With r2SCAN+rVV10 + harmonic transition-state theory on rescaled rev-vdW-DF2 geometries and vibrations, we obtain for H migration toward the Al-terminated (100) face of NiAl from below (1.5 H atoms/nm², from its most stable site 2.15 to 4.3 Å deep to that up to 2.15 Å deep, no tunneling) (remark: not checked against measurements) a log₁₀(k/s⁻¹) at 200 °C of 7.1, a log₁₀(k/s⁻¹) at 300 °C of 8.1 and a log₁₀(k/s⁻¹) at 400 °C of 8.9.
Calculations on outward diffusion of N at the Al-terminated Al3Ti(110) surface (the most weakly bound atom of an adsorbed layer of 5.7 N atoms/nm² (4 per cell), with the others left on the surface, from its most stable site up to 2.15 Å deep to that on the surface) with rev-vdW-DF2 + harmonic transition-state theory (remark: not checked against measurements) yield a log₁₀(k/s⁻¹) at 200 °C of 9.8, a log₁₀(k/s⁻¹) at 300 °C of 10.4 and a log₁₀(k/s⁻¹) at 400 °C of 10.8.
With BEEF-vdW + harmonic transition-state theory on rescaled rev-vdW-DF2 geometries and vibrations, we obtain for boron ingress at the Co/Si-terminated (110) face of CoSi2 (1.2 B atoms/nm², from its most stable site up to 2.15 Å deep to that 2.15 to 4.3 Å deep) (remark: not checked against measurements; a host atom moved far off its site; a lower route may have been missed; the saddle leads to a state with a displaced host atom) a log₁₀(k/s⁻¹) at 200 °C of -3.4, a log₁₀(k/s⁻¹) at 300 °C of -0.6 and a log₁₀(k/s⁻¹) at 400 °C of 1.5.
With r2SCAN+rVV10 + harmonic transition-state theory on rescaled rev-vdW-DF2 geometries and vibrations, we obtain for B diffusion toward the bulk at the W(110) surface (1.8 B atoms/nm², from its most stable site up to 2.15 Å deep to that 2.15 to 4.3 Å deep) (remark: not checked against measurements) a log₁₀(k/s⁻¹) at 200 °C of -17.0, a log₁₀(k/s⁻¹) at 300 °C of -11.7 and a log₁₀(k/s⁻¹) at 400 °C of -8.0.
With transition-state theory on r2SCAN+rVV10, we obtain for the reaction Si-N + HCl → Si-Cl + H-N of one molecule with one Si-N bond in Si-rich a-SiN:H with 13 at.% H (Si52N56H16 model) (at one 1.76 Å bond picked for a low product, with the attacked Si bonded to 1 H, 2 N and 1 Si, and the leaving N to 3 Si at angles of 119° and 125° to the bond) (remark: not checked against measurements; the glass is a bond-switching model; may be several orders of magnitude too high; the highest of 2 saddles; leaves out any barrier to the bond's final parting; a higher saddle may lie on the way; no tunnelling or back reaction) a log₁₀ k (k in s⁻¹, from the reactant complex, 25 °C) of -5.9 and a log10 per-bond rate (s⁻¹, equilibrated with 1 bar of gas, 25 °C) of -7.2.
With BEEF-vdW + harmonic transition-state theory on rescaled rev-vdW-DF2 geometries and vibrations, we obtain for H diffusion toward the bulk at the Ru(10-11) surface (the most weakly bound atom of an adsorbed layer of 10.6 H atoms/nm² (7 per cell), with the others left on the surface, from its most stable site up to 2.15 Å deep to that 2.15 to 4.3 Å deep, no tunneling) (remark: not checked against measurements) a log₁₀(k/s⁻¹) at 200 °C of 5.3, a log₁₀(k/s⁻¹) at 300 °C of 6.6 and a log₁₀(k/s⁻¹) at 400 °C of 7.6.
Calculations on inward migration of F at the Si-terminated t-MoSi2(112) surface (the most weakly bound atom of an adsorbed layer of 4.8 F atoms/nm² (4 per cell), with the others left on the surface, from its most stable site on the surface to that up to 2.15 Å deep) with BEEF-vdW + harmonic transition-state theory on rescaled rev-vdW-DF2 geometries and vibrations (remark: not checked against measurements; the highest saddle may be that of a move along the surface; the saddle leads to a state with a displaced host atom) yield a log₁₀(k/s⁻¹) at 200 °C of -38.8, a log₁₀(k/s⁻¹) at 300 °C of -29.8 and a log₁₀(k/s⁻¹) at 400 °C of -23.5.
With transition-state theory on r2SCAN+rVV10, we obtain for the reaction Si-Si + H2S → Si-SH + H-Si of one molecule with one Si-Si bond in hydrogenated amorphous SiC with 42 atomic percent hydrogen (simulated as Si40C44H60) (at one 2.47 Å bond picked as typical, with the attacked Si bonded to 3 C and 1 Si, and the leaving Si to 3 C and 1 Si at angles of 101°, 110° and 119° to the bond) (remark: not checked against measurements; the glass is a bond-switching model; may be several orders of magnitude too high; no tunnelling or back reaction) a log₁₀ k (k in s⁻¹, from the reactant complex, 25 °C) of 4.6 and a log10 per-bond rate (s⁻¹, equilibrated with 1 bar of gas, 25 °C) of -40.8.